Crystal & Symmetry & Theory & Compression modulus [GPa] \\
\hline
hexagonal NiZrGe & #186 & PBEsol & 157 \\
cubic ordered Ta$_{1.75}$Nb$_{1.25}$Cr & #215 & PET-OMat-S (machine-learned potential) & 184 \\
Zr3NbTa2Au4 & Amm2 & PBEsol & 166 \\
Ag3ScAl2O6 & C2/m & PBEsol+D3(BJ) & 166 \\